With r2SCAN+U, we obtain for FeGa2TeO8 (Cmmm) a hydrostatic bulk modulus of 175 GPa. With r2SCAN, we obtain for La4RhInGe4 (C2/m) a hydrostatic bulk modulus of 67.8 GPa.